Within scalar-relativistic r2SCAN, a two-atom system of uncharged Rb and Bi in free space (lowest electronic state found, spin-unrestricted) (remark: spin-contaminated, so the true ground state's may differ) is found to have a number of spin-up minus spin-down electrons with the atoms 0.4 Å apart of 0.00.
Within scalar-relativistic LDA, a two-atom system of uncharged Sr and Rh in free space (lowest electronic state found, spin-unrestricted) (remark: unlike r2SCAN's) is found to have a number of spin-up minus spin-down electrons with the atoms 0.4 Å apart of 3.
Within scalar-relativistic r2SCAN, a two-atom system of uncharged Ar and Mo in free space (lowest electronic state found, spin-unrestricted) is found to have a number of spin-up minus spin-down electrons with the atoms 0.25 Å apart of 4, a number of spin-up minus spin-down electrons with the atoms 0.3 Å apart of 6, a number of spin-up minus spin-down electrons with the atoms 0.35 Å apart of 2, a number of spin-up minus spin-down electrons with the atoms 0.4 Å apart of 2, a number of spin-up minus spin-down electrons with the atoms 0.45 Å apart of 2 and a number of spin-up minus spin-down electrons with the atoms 0.5 Å apart of 2.
a two-atom system of uncharged N and La in free space (lowest electronic state found, spin-unrestricted) was studied in scalar-relativistic r2SCAN, where its number of spin-up minus spin-down electrons with the atoms 0.6 Å apart equals 0.00, its number of spin-up minus spin-down electrons with the atoms 0.7 Å apart equals 0.00, its number of spin-up minus spin-down electrons with the atoms 0.8 Å apart equals 2, its number of spin-up minus spin-down electrons with the atoms 0.9 Å apart equals 0.00, its number of spin-up minus spin-down electrons with the atoms 1 Å apart equals 0.00 and its number of spin-up minus spin-down electrons with the atoms 1.1 Å apart equals 0.00.